Simulation summary

With r²SCAN, we obtain for Ba₂CaRuO₆ (barium calcium ruthenium oxide) (space group Fm3̄m) a magnetic moment per atom of 0.20 μ_B/atom.